DFT results

| Formula | Space group | Case | Functional | Result |
|---|---|---|---|---|
| Pb3Zr2TiO12 | Pc | - | r2SCAN+rVV10 | cell volume per atom 12.5 Å³/atom |
| MgHf(BO3)2 | R-3 | (01-12) surface | DFT-r2SCAN | ionization potential 8.08 eV |
| Al2VO4 | P-4m2 | neutral Va_{V} defect, V-rich | r2SCAN+U | formation energy 0.49 eV |
| Ti9Ni2Ru18B8 | P4/mbm | neutral Va_{Ti} defect, Ti-rich | DFT-r2SCAN | formation energy 3.75 eV |
| Ni2Nb9S6(10-10) | P-62m | NSP calculation | r2SCAN+rVV10 | work function φ 4.38 eV |
| Sr2NiBON | P4/nmm | (110) surface, no spin | r2SCAN+rVV10 | γ_surf 0.98 J m⁻² |
| ThAu2TlAl | P4/nmm | - | DFT-r2SCAN | cell volume per atom 22.2 Å³/atom |
| Hf3Ni2Si3 | Cmcm | - | DFT-r2SCAN | magnetic moment per atom 0.00 μB per atom |